Calculated properties

Within r2SCAN+rVV10, an adsorbed Pb monomer on ML 1T-ZrS₂ (remark: may depend on the cell and k-mesh) is found to have an adatom–S bond length (shortest) at the most stable site of 2.69 angstrom, an adatom z coordinate at its ground-state site, with the clean surface's topmost atom at z = 0 of 1.67 angstrom, a Bader charge at the lowest-energy site of 1.08 e and an abs(μ_spin) on the adatom (Hirshfeld, lowest site) of 0.02 μB.